Computed values

Bi2In2Sc5 (Cmce) | r2SCAN meta-GGA | formation energy: -0.67 eV per atom
Al2Au6Cu (Fmmm), (001) face | r²SCAN+rVV10 | surface energy: 1.31 J/m²
Sc3MoO6 (Ia-3), element: O | r²SCAN+U | energy of a vacancy of O in a face: 6.02 eV
Ca3O12PbTi4 (Pm) | HSE06 hybrid DFT | calculated band gap: 3.02 eV